Crystal, Space group, Theory, Energy relative to the zinc blende structure [meV/atom]
gallium monophosphide, "P4_2/mnm, No. 136", DFT (LDA), 93.63
rock-salt beryllium telluride, -, RPA@r2SCAN, 606.1